Relaxed structures from a DFT study of the reaction In (adatom) + Si (top layer) → In (top layer) + Si (adatom) (an adatom's exchange into the top layer) on clean Si(001)-2×1, strained by +3.0% in its plane

They can include metastable forms and reference structures, such as a clean host or a free molecule. Learned potentials proposed many of the starting structures, and made any amorphous part.

A slab (H32InSi112, net moment 1 μB), relaxed in r2SCAN+rVV10 with the first 64 atoms held:
145
Lattice="15.836 0 0 0 15.836 0 0 0 22.5" pbc="T T F"
H 1.98 0.826 6
H 5.939 0.826 6
H 9.898 0.826 6
H 13.857 0.826 6
H 1.98 3.134 6
H 5.939 3.134 6
H 9.898 3.134 6
H 13.857 3.134 6
H 1.98 4.785 6
H 5.939 4.785 6
H 9.898 4.785 6
H 13.857 4.785 6
H 1.98 7.093 6
H 5.939 7.093 6
H 9.898 7.093 6
H 13.857 7.093 6
H 1.98 8.743 6
H 5.939 8.743 6
H 9.898 8.743 6
H 13.857 8.743 6
H 1.98 11.052 6
H 5.939 11.052 6
H 9.898 11.052 6
H 13.857 11.052 6
H 1.98 12.703 6
H 5.939 12.703 6
H 9.898 12.703 6
H 13.857 12.703 6
H 1.98 15.011 6
H 5.939 15.011 6
H 9.898 15.011 6
H 13.857 15.011 6
Si 1.98 1.98 6.943
Si 5.939 1.98 6.943
Si 9.898 1.98 6.943
Si 13.857 1.98 6.943
Si 1.98 5.939 6.943
Si 5.939 5.939 6.943
Si 9.898 5.939 6.943
Si 13.857 5.939 6.943
Si 1.98 9.898 6.943
Si 5.939 9.898 6.943
Si 9.898 9.898 6.943
Si 13.857 9.898 6.943
Si 1.98 13.857 6.943
Si 5.939 13.857 6.943
Si 9.898 13.857 6.943
Si 13.857 13.857 6.943
Si 0 1.98 8.273
Si 3.959 1.98 8.273
Si 7.918 1.98 8.273
Si 11.877 1.98 8.273
Si 0 5.939 8.273
Si 3.959 5.939 8.273
Si 7.918 5.939 8.273
Si 11.877 5.939 8.273
Si 0 9.898 8.273
Si 3.959 9.898 8.273
Si 7.918 9.898 8.273
Si 11.877 9.898 8.273
Si 0 13.857 8.273
Si 3.959 13.857 8.273
Si 7.918 13.857 8.273
Si 11.877 13.857 8.273
Si 4.003 0.003 9.609
Si 7.897 0.001 9.604
Si 11.917 -0.001 9.599
Si 15.828 0.002 9.61
Si 3.981 3.957 9.591
Si 7.875 3.955 9.591
Si 11.89 3.959 9.597
Si 15.793 3.956 9.594
Si 3.994 7.918 9.601
Si 7.903 7.921 9.596
Si 11.928 7.921 9.591
Si 15.812 7.923 9.596
Si 3.972 11.876 9.604
Si 7.871 11.878 9.599
Si 11.895 11.876 9.603
Si 15.799 11.872 9.607
Si 9.913 0 10.839
Si 1.967 3.929 10.824
Si 9.875 3.967 10.835
Si 1.982 7.932 10.839
Si 9.926 7.921 10.821
Si 9.876 11.87 10.837
Si 2.004 0.004 10.866
Si 1.965 11.879 10.86
Si 5.957 0.003 11.037
Si 5.928 3.946 11.006
Si 13.836 3.962 11.01
Si 5.958 7.928 11.01
Si 13.871 7.931 11.02
Si 5.917 11.882 11.02
Si 13.841 11.87 11.025
Si 13.872 15.829 11.017
Si 1.92 5.922 12.05
Si 2.01 1.992 12.147
Si 9.876 1.98 12.117
Si 9.895 5.948 12.104
Si 1.972 9.885 12.144
Si 9.904 9.891 12.112
Si 1.985 13.855 12.131
Si 9.88 13.858 12.12
Si 5.93 1.99 12.417
Si 13.858 1.98 12.38
Si 5.967 5.935 12.354
Si 13.811 5.944 12.38
Si 5.952 9.903 12.397
Si 13.852 9.899 12.422
Si 5.929 13.851 12.412
Si 13.882 13.851 12.4
Si 3.823 5.926 13.426
Si 0.075 5.91 13.543
Si 0.107 1.986 13.599
Si 11.768 1.97 13.588
Si 8.027 2.086 13.614
Si 8.036 5.859 13.611
Si 11.738 6.062 13.63
Si 11.753 9.777 13.635
Si 3.864 9.869 13.611
Si 0.111 10.022 13.643
Si 8.042 9.98 13.614
Si 0.13 13.759 13.635
Si 8.026 13.754 13.615
Si 11.777 13.867 13.586
Si 3.845 13.964 13.639
Si 3.847 1.932 13.65
Si 10.835 4.009 14.309
Si 0.919 7.939 14.29
Si 8.933 7.92 14.311
Si 10.846 11.829 14.311
Si 2.931 11.919 14.308
Si 1.049 15.802 14.293
Si 8.73 0.002 14.431
Si 0.86 3.973 14.641
Si 3.217 3.99 14.639
Si 11.018 15.834 14.64
Si 3.186 7.858 14.688
Si 3.264 0.019 14.984
Si 8.611 3.975 14.968
Si 11.158 7.919 15.029
Si 0.715 11.891 15.01
Si 8.625 11.865 14.959
In 3.978 5.908 16.568

A slab (H32InSi112, net moment 1 μB), relaxed in r2SCAN+rVV10 with the first 64 atoms held:
145
Lattice="15.836 0 0 0 15.836 0 0 0 22.5" pbc="T T F"
H 1.98 0.826 6
H 5.939 0.826 6
H 9.898 0.826 6
H 13.857 0.826 6
H 1.98 3.134 6
H 5.939 3.134 6
H 9.898 3.134 6
H 13.857 3.134 6
H 1.98 4.785 6
H 5.939 4.785 6
H 9.898 4.785 6
H 13.857 4.785 6
H 1.98 7.093 6
H 5.939 7.093 6
H 9.898 7.093 6
H 13.857 7.093 6
H 1.98 8.743 6
H 5.939 8.743 6
H 9.898 8.743 6
H 13.857 8.743 6
H 1.98 11.052 6
H 5.939 11.052 6
H 9.898 11.052 6
H 13.857 11.052 6
H 1.98 12.703 6
H 5.939 12.703 6
H 9.898 12.703 6
H 13.857 12.703 6
H 1.98 15.011 6
H 5.939 15.011 6
H 9.898 15.011 6
H 13.857 15.011 6
Si 1.98 1.98 6.943
Si 5.939 1.98 6.943
Si 9.898 1.98 6.943
Si 13.857 1.98 6.943
Si 1.98 5.939 6.943
Si 5.939 5.939 6.943
Si 9.898 5.939 6.943
Si 13.857 5.939 6.943
Si 1.98 9.898 6.943
Si 5.939 9.898 6.943
Si 9.898 9.898 6.943
Si 13.857 9.898 6.943
Si 1.98 13.857 6.943
Si 5.939 13.857 6.943
Si 9.898 13.857 6.943
Si 13.857 13.857 6.943
Si 0 1.98 8.273
Si 3.959 1.98 8.273
Si 7.918 1.98 8.273
Si 11.877 1.98 8.273
Si 0 5.939 8.273
Si 3.959 5.939 8.273
Si 7.918 5.939 8.273
Si 11.877 5.939 8.273
Si 0 9.898 8.273
Si 3.959 9.898 8.273
Si 7.918 9.898 8.273
Si 11.877 9.898 8.273
Si 0 13.857 8.273
Si 3.959 13.857 8.273
Si 7.918 13.857 8.273
Si 11.877 13.857 8.273
Si 4.005 0.007 9.615
Si 7.905 0.002 9.605
Si 11.901 0.007 9.616
Si 15.818 0.001 9.609
Si 3.958 3.949 9.595
Si 7.882 3.958 9.598
Si 11.905 3.956 9.589
Si 15.811 3.956 9.605
Si 3.979 7.926 9.584
Si 7.904 7.922 9.587
Si 11.925 7.921 9.592
Si 15.824 7.92 9.6
Si 3.989 11.873 9.609
Si 7.886 11.872 9.601
Si 11.877 11.869 9.609
Si 15.789 11.877 9.588
Si 9.9 3.956 10.831
Si 9.92 7.916 10.825
Si 1.957 11.878 10.826
Si 1.995 0.028 10.86
Si 9.894 0.032 10.881
Si 1.969 3.961 10.884
Si 1.992 7.893 10.853
Si 9.869 11.849 10.879
Si 5.973 0.007 11.035
Si 13.864 0 11.022
Si 5.905 3.934 10.98
Si 13.85 3.951 10.996
Si 5.936 7.95 10.958
Si 13.877 7.921 11.006
Si 5.949 11.866 11.031
Si 13.835 11.877 11.002
Si 9.967 5.938 12.08
Si 1.964 9.89 12.103
Si 1.957 13.863 12.108
Si 9.87 13.86 12.131
Si 1.985 1.977 12.195
Si 9.882 2.025 12.182
Si 1.998 5.95 12.191
Si 5.892 5.957 12.241
Si 9.865 9.849 12.168
Si 5.964 1.99 12.422
Si 13.876 1.983 12.39
Si 13.905 5.933 12.354
Si 5.985 9.88 12.415
Si 13.868 9.907 12.378
Si 5.972 13.846 12.404
Si 13.855 13.843 12.389
Si 7.968 5.948 13.351
Si 11.831 5.934 13.543
Si 3.902 1.892 13.636
Si 11.797 2.001 13.613
Si 3.935 6.015 13.613
Si 11.794 9.843 13.604
Si 3.872 9.891 13.571
Si 0.108 9.99 13.603
Si 0.102 13.756 13.609
Si 8.047 13.786 13.649
Si 3.865 13.859 13.578
Si 11.761 13.881 13.594
Si 8.03 2.114 13.702
Si 0.075 2.159 13.669
Si 0.082 5.751 13.655
Si 8.051 9.83 13.719
Si 0.859 0.036 14.3
Si 0.862 7.869 14.282
Si 2.895 11.872 14.304
Si 10.841 11.851 14.347
Si 8.752 0.027 14.563
Si 11.044 0.024 14.648
Si 3.141 7.948 14.613
Si 11.139 3.996 14.671
Si 11.111 7.864 14.674
Si 3.131 15.79 14.653
In 2.832 3.967 14.783
Si 8.77 4.154 14.797
Si 8.742 7.751 14.79
Si 8.626 11.833 14.903
Si 0.676 11.87 14.983
Si 0.24 3.964 15.251
Si 7.516 5.943 15.729
